| compound | system | functional | remark | ε(+1/0) − E_VBM at +2% biaxial (001) strain [eV] |
|---|---|---|---|---|
| wurtzite AlN | Y-on-Al substitution paired with a Zn-on-Al substitution (YAl–ZnAl), minimum-energy configuration at every charge state | HSE06 | its two charges lie on unlike sites or axes; a charge isn't stable at this strain; not checked against measurements | -0.042 |